DFT results

According to harmonic transition-state theory on optB88-vdW//rev-vdW-DF2, the reaction Rh(EtCp)(CO)2* → Rh(cyclo[C(CHCH3)CHCHCHCH])(CO)2* + H* on Rh(111) precovered with 7.6 CO per nm² (1.57 nm² cell) (remark: the same calculation in rev-vdW-DF2 missed its lab check on clean surfaces' barriers; may be too fast, as any rise to the separated fragments isn't counted) has a log10 of the forward rate constant in s⁻¹ (200 °C) of 5.2, a log10 of the forward rate constant in s⁻¹ (300 °C) of 6.4 and a log10 of the forward rate constant in s⁻¹ (400 °C) of 7.2.

According to harmonic transition-state theory on rev-vdW-DF2, HCOOH* dissociation to COOH* and H* on the PhEt-covered Mo(321) surface (1.2 PhEt/nm²) (1.67 nm² cell, PhEt: ethylbenzene) (remark: this method missed its lab check on clean surfaces' barriers) has a log10 of the forward rate constant in s⁻¹ (200 °C) of 10.0, a log10 of the forward rate constant in s⁻¹ (300 °C) of 10.5, a log10 of the forward rate constant in s⁻¹ (400 °C) of 10.9 and a log10 of the backward rate constant in s⁻¹ (300 °C, per site at unit coverages) of 4.0.

According to harmonic transition-state theory on optB88-vdW//rev-vdW-DF2, the reaction CoCp(CO)2* → Co(cyclo[CCHCHCHCH])(CO)2* + H* on Si-terminated CoSi2(111) precovered with 6.1 Co per nm² (surface cell area 1.49 nm²) (remark: the same calculation in rev-vdW-DF2 missed its lab check on clean surfaces' barriers; an adsorbed state may be short-lived; it may split as it lands; may be too fast, as any rise to the separated fragments isn't counted) has a log10 of the forward rate constant in s⁻¹ (200 °C) of 5.9, a log10 of the forward rate constant in s⁻¹ (300 °C) of 7.1 and a log10 of the forward rate constant in s⁻¹ (400 °C) of 8.0.

At the harmonic transition-state theory on r2SCAN+rVV10//rev-vdW-DF2 level, the reaction Ir(acac)3* → Ir(acac)2* + acac* on Ir(211) precovered with 5.5 CH3 per nm² (1.82 nm² cell, acac: acetylacetonate) (remark: the same calculation in rev-vdW-DF2 missed its lab check on clean surfaces' barriers; may be too fast, as any rise to the separated fragments isn't counted) shows a log10 of the forward rate constant in s⁻¹ (200 °C) of -13.0, a log10 of the forward rate constant in s⁻¹ (300 °C) of -8.5, a log10 of the forward rate constant in s⁻¹ (400 °C) of -5.3 and a log10 of the reaction probability per collision from the gas (300 °C, if the layer doesn't block it) of -16.2.

According to harmonic transition-state theory on rev-vdW-DF2, the reaction Ru(acac)2(CO)2* → Ru(acac)(CO)2* + acac* on Ru(10-15) (acac: acetylacetonate) (remark: this method missed its lab check on barriers; the barrier may be far too high, as the path may not begin at the reactant's lowest pose; DFT didn't follow the whole path) has a log10 of the forward rate constant in s⁻¹ (200 °C) of 10.1, a log10 of the forward rate constant in s⁻¹ (300 °C) of 10.6 and a log10 of the forward rate constant in s⁻¹ (400 °C) of 10.9.

At the harmonic transition-state theory on rev-vdW-DF2 level, AlH(CH3)Cl(ads) → AlH(CH3)(ads) + Cl(ads) on Al/Cu-terminated θ-CuAl2(101) (remark: this method missed its lab check on barriers) shows a log10 of the forward rate constant in s⁻¹ (200 °C) of 11.4, a log10 of the forward rate constant in s⁻¹ (300 °C) of 11.7, a log10 of the forward rate constant in s⁻¹ (400 °C) of 11.9, a log10 of the backward rate constant in s⁻¹ (300 °C, per site at unit coverages) of 11.4 and a log10 of the reaction probability per collision from the gas (300 °C) of 0.0.

According to harmonic transition-state theory on rev-vdW-DF2, Al(C2H5)I2* → Al(C2H5)I* + I* on the Al-terminated D0₂₃ ZrAl3(110) surface (remark: this method missed its lab check on barriers) has a log10 of the forward rate constant in s⁻¹ (200 °C) of 11.8, a log10 of the forward rate constant in s⁻¹ (300 °C) of 12.0, a log10 of the forward rate constant in s⁻¹ (400 °C) of 12.1, a log10 of the backward rate constant in s⁻¹ (300 °C, per site at unit coverages) of 9.4 and a log10 of the reaction probability per collision from the gas (300 °C) of 0.0.

According to harmonic transition-state theory on optB88-vdW//rev-vdW-DF2, the reaction MoO2Br* → MoO2* + Br* on Mo/Si-terminated tetragonal MoSi2(110) (remark: the same calculation in rev-vdW-DF2 missed its lab check on barriers; no saddle, and the path may rise further) has a log10 of the forward rate constant in s⁻¹ (200 °C) of 10.8, a log10 of the forward rate constant in s⁻¹ (300 °C) of 11.1, a log10 of the forward rate constant in s⁻¹ (400 °C) of 11.2 and a log10 of the backward rate constant in s⁻¹ (300 °C, per site at unit coverages) of 11.2.

According to harmonic transition-state theory on rev-vdW-DF2, the reaction AlH3(N(CH3)3)* → AlH3* + N(CH3)3* on Al-terminated RuAl(100) precovered with 13.0 F per nm² (surface cell area 1.07 nm²) (remark: this method missed its lab check on clean surfaces' barriers; the layer rearranges into a higher form than its reference, and a lower one may exist; an adsorbed state may be short-lived; the surface itself rearranges; only an estimate, as no saddle converged; may be too fast, as any rise to the separated fragments isn't counted) has a log10 of the forward rate constant in s⁻¹ (200 °C) of -1.6, a log10 of the forward rate constant in s⁻¹ (300 °C) of 1.0 and a log10 of the forward rate constant in s⁻¹ (400 °C) of 2.8.

At the harmonic transition-state theory on RPBE//rev-vdW-DF2 level, the reaction Al(C2H5)3* → Al(C2H5)2* + C2H5* on Al/Co-terminated CoAl(110) precovered with 17.6 Co per nm² (0.91 nm² cell) (remark: may include the slab's own magnetism; an adsorbed state may be short-lived; it may split as it lands; the barrier may be far too high, as the path may not begin at the reactant's lowest pose; the barrier may be far too high, as the top wasn't joined to the reactant; the barrier may be too low, as DFT didn't follow the whole path; no saddle, as the path falls straight to the products; may be too fast, as any rise to the separated fragments isn't counted) shows a log10 of the forward rate constant in s⁻¹ (200 °C) of -4.1, a log10 of the forward rate constant in s⁻¹ (300 °C) of -1.4 and a log10 of the forward rate constant in s⁻¹ (400 °C) of 0.4.

At the harmonic transition-state theory on r2SCAN+rVV10//rev-vdW-DF2 level, the surface reaction TiF4(ad) → TiF3(ad) + F(ad) on the Si termination of C54-TiSi2(111) in the presence of 17.6 preadsorbed H atoms per nm² (surface cell area 1.36 nm²) (remark: the same calculation in rev-vdW-DF2 missed its lab check on clean surfaces' barriers; the surface itself rearranges; the layer has a lower arrangement that the search missed; the layer rearranges into a higher form than its reference, and a lower one may exist; the search may have missed a lower arrangement of the layer; may include a further rebuilding of the surface; may be too fast, as any rise to the separated fragments isn't counted) shows a log10 of the forward rate constant in s⁻¹ (200 °C) of 1.9, a log10 of the forward rate constant in s⁻¹ (300 °C) of 3.5 and a log10 of the forward rate constant in s⁻¹ (400 °C) of 4.6.

At the harmonic transition-state theory on RPBE//rev-vdW-DF2 level, the conversion of N2H4* + I* to NH2NH* + HI* on the N termination of ε-TaN(10-11) shows a log10 of the forward rate constant in s⁻¹ (200 °C, per site at unit coverages) of -3.0, a log10 of the forward rate constant in s⁻¹ (300 °C, per site at unit coverages) of -0.2, a log10 of the forward rate constant in s⁻¹ (400 °C, per site at unit coverages) of 1.8 and a log10 of the backward rate constant in s⁻¹ (300 °C, per site at unit coverages) of 8.4.

According to harmonic transition-state theory on rev-vdW-DF2, MoF5* scission to MoF4* + F* on Si-terminated Mo3Si (110) precovered by 14.8 F nm⁻² (surface cell area 1.35 nm²) (remark: this method missed its lab check on clean surfaces' barriers; the surface itself rearranges; an adsorbed state may be short-lived; the layer has a lower arrangement that the search missed; the layer rearranges into a higher form than its reference, and a lower one may exist; may include a further rebuilding of the surface; only an estimate, as no saddle converged; may be too fast, as any rise to the separated fragments isn't counted) has a log10 of the forward rate constant in s⁻¹ (200 °C) of -5.5, a log10 of the forward rate constant in s⁻¹ (300 °C) of -2.5 and a log10 of the forward rate constant in s⁻¹ (400 °C) of -0.3.

At the harmonic transition-state theory on rev-vdW-DF2 level, surface decomposition of PH2* to PH* + H* on the Al termination of Ni2Al3(10-11) (remark: this method missed its lab check on barriers) shows a log10 of the forward rate constant in s⁻¹ (200 °C) of 5.4, a log10 of the forward rate constant in s⁻¹ (300 °C) of 6.8, a log10 of the forward rate constant in s⁻¹ (400 °C) of 7.8 and a log10 of the backward rate constant in s⁻¹ (300 °C, per site at unit coverages) of 2.4.

According to harmonic transition-state theory on rev-vdW-DF2, H loss from cyclic C(CH2CH3)CH2CH2CH2CH2* to cyclic C(CH2CH3)CH2CH2CH2CH* and adsorbed H on Al-terminated NiAl(100) (remark: this method missed its lab check on barriers) has a log10 of the forward rate constant in s⁻¹ (200 °C) of 4.3, a log10 of the forward rate constant in s⁻¹ (300 °C) of 5.9, a log10 of the forward rate constant in s⁻¹ (400 °C) of 7.1 and a log10 of the backward rate constant in s⁻¹ (300 °C, per site at unit coverages) of -0.3.

At the harmonic transition-state theory on optB88-vdW//rev-vdW-DF2 level, the decomposition of chemisorbed or physisorbed CHOH to surface-bound COH and H on Hf/N-terminated HfN(100) (remark: the same calculation in rev-vdW-DF2 missed its lab check on barriers) shows a log10 of the forward rate constant in s⁻¹ (200 °C) of 0.0, a log10 of the forward rate constant in s⁻¹ (300 °C) of 2.2, a log10 of the forward rate constant in s⁻¹ (400 °C) of 3.7 and a log10 of the backward rate constant in s⁻¹ (300 °C, per site at unit coverages) of 5.0.